Compound	Space group	Case	Theory	Remark	Result
rhombohedral ordered Cd0.625Zn0.375Se0.75Te0.25	R3m	point defect In_Zn (site 1 of 3), 1 out of 9	PBEsol+D3(BJ)	doubtful	total magnetic moment per cell 0.111 μ_B; largest atomic spin magnetic moment 0.023 μ_B
AlScO3 perovskite	-	point defect Br_O (site 1 of 2), 1 out of 24	DD-RSH-CAM	-	total magnetic moment per cell 1 μ_B
Cu3In2GaSe6	C2	Mn substituting for Cu (site 2 of 4), 1 in 6	AM05	doubtful: the moment doesn't fit the electron count, so bands are partly filled on this k-mesh	total magnetic moment per cell 4.456 μ_B; largest atomic spin magnetic moment 4.329 μ_B
monoclinic MoInO4F	C2/m	point defect Ta_Mo, 1 out of 4	TASK	-	total magnetic moment per cell 1.006 μ_B; largest atomic spin magnetic moment 0.643 μ_B
rhombohedral Ga4InNAs4	R3m	point defect Cd_Ga (site 1 of 4), 1 out of 16	r2SCAN meta-GGA	doubtful	total magnetic moment per cell 0.419 μ_B; largest atomic spin magnetic moment 0.043 μ_B
rhombohedral Al3CrZn2O8	R-3m	point defect V_Zn^{0}, 28 atoms per supercell	TASK	-	total magnetic moment per cell 4 μ_B; largest atomic spin magnetic moment 2.506 μ_B
monoclinic ordered In0.375Ga0.125Al0.5As	Cm	point defect Si_In (site 3 of 3), 1 out of 6	r2SCAN+rVV10	doubtful: the moment doesn't fit the electron count, so bands are partly filled on this k-mesh	total magnetic moment per cell 0.551 μ_B; largest atomic spin magnetic moment 0.097 μ_B
α-InCuSe2	-	point defect Mn_Cu, 1 out of 8	GGA-PBEsol	doubtful: the moment doesn't fit the electron count, so bands are partly filled on this k-mesh	total magnetic moment per cell 4.221 μ_B; largest atomic spin magnetic moment 3.886 μ_B
Sr2Rh4NiSb3	P-4m2	neutral Sr vacancy, 30-atom cell	HSEsol	doubtful	total magnetic moment per cell 3.392 μ_B
delafossite AlAgO2	R-3m	point defect Cr_Ag, 25% Cr doping	PBEsol+SOC	-	total magnetic moment per cell 4.988 μ_B; largest atomic spin magnetic moment 3.834 μ_B; maximum absolute site-resolved orbital moment m_orb 0.016 μ_B
monoclinic Ga5Mn	Cm	-	r2SCAN meta-GGA	-	total magnetic moment per cell 10.76 μ_B; largest atomic spin magnetic moment 2.856 μ_B
alpha-V2O5	-	point defect Pb_V, 1 out of 8	r2SCAN meta-GGA	-	total magnetic moment per cell 1 μ_B; largest atomic spin magnetic moment 0.882 μ_B
cubic ordered In0.125Ga0.75Al0.125N	F-43m	point defect V_N^{0} (next to 1 Al and 3 Ga), 32 atoms per supercell	EV93	doubtful: the moment doesn't fit the electron count, so bands are partly filled on this k-mesh	total magnetic moment per cell 0.774 μ_B; largest atomic spin magnetic moment 0.112 μ_B
Rb3BiF6	R3	neutral O interstitial, 30-atom cell	GGA-PBEsol	-	total magnetic moment per cell 2 μ_B; largest atomic spin magnetic moment 1.078 μ_B
CoPS	Pmn21	neutral S-on-P antisite, 24-atom cell	HSE06 hybrid DFT	-	total magnetic moment per cell 1 μ_B; largest atomic spin magnetic moment 0.526 μ_B
orthorhombic CrSbS3	Pnma	point defect P_S (next to 2 Cr and 1 Sb), 1 out of 24	r2SCAN meta-GGA	-	total magnetic moment per cell 23 μ_B; largest atomic spin magnetic moment 2.890 μ_B
trigonal Cr2Ti4C3N3	P3m1	point defect P_C (site 3 of 3), 1 out of 12	HSE06 hybrid DFT	-	total magnetic moment per cell 14.64 μ_B; largest atomic spin magnetic moment 2.605 μ_B
Sr2CaMoO6	P21/c	Lu substituting for Sr, 1 in 8	r2SCAN+D3(BJ)-ATM	-	total magnetic moment per cell 0.999 μ_B; largest atomic spin magnetic moment 0.229 μ_B
CsIO₃	Pmn2₁	Ti on the I site, 1 in every 6 substituted	DFT-LDA	-	total magnetic moment per cell 1 μ_B; largest atomic spin magnetic moment 0.605 μ_B
rhombohedral Zn6MgSe5Te2	R3m	point defect Au_Zn (site 2 of 6), 1 out of 18	r2SCAN meta-GGA	doubtful: the moment doesn't fit the electron count, so bands are partly filled on this k-mesh	total magnetic moment per cell 0.556 μ_B; largest atomic spin magnetic moment 0.078 μ_B
ordered In0.75Ga0.25Te0.125Se0.875	-	point defect Te_Ga^{0} (next to 1 In, 1 Se and 2 Te) in a sheet, 32 atoms per supercell	r2SCAN meta-GGA	-	total magnetic moment per cell 1 μ_B; largest atomic spin magnetic moment 0.347 μ_B
monoclinic Cu3Ni8	C2/m	point defect V_Cu^{0} (next to 2 Cu and 10 Ni), 33 atoms per supercell	HSE03	-	total magnetic moment per cell 19.92 μ_B; largest atomic spin magnetic moment 1.021 μ_B
beta-Sr2SiO4	-	point defect K_Sr (8-fold site), 1 out of 8	GGA-PBEsol	-	total magnetic moment per cell 0.999 μ_B; largest atomic spin magnetic moment 0.198 μ_B
YSc3Al4N8	Cm	neutral Al vacancy (site 4 of 4), 48-atom cell	optPBE-vdW	doubtful	total magnetic moment per cell 0.241 μ_B; largest atomic spin magnetic moment 0.105 μ_B